First-principles data

Task: estimate the r²SCAN result for RhNiLa2 (Amm2).
Answer: imaginary part of the interband dielectric function at 3 eV 16 and imaginary part of the interband dielectric function at 5 eV 6.5